{"compound": "Pd2CuGa", "space_group": "P4/mmm, #123", "method": "HSE06", "bulk modulus [GPa]": 158}
{"compound": "TaTi2SiC4", "space_group": "P3m1, #156", "system": "under uniaxial strain of -0.8% in the [0001] direction", "method": "HSE06", "V/N [A^3/atom]": 12.5}
{"compound": "CsRbCa2P2", "space_group": "P4mm, #99", "method": "HSE06", "heat of formation [eV atom⁻¹]": -0.85}
{"compound": "Rh3Al5", "space_group": "Fmm2", "method": "HSE06", "computed energy gap [eV]": 0.00}